Compound & Symmetry & Theory & γ_surf [J/m²] \\
\hline
Pt5Si4 (1 0 -1) & No. 11 & LDA & 1.79 \\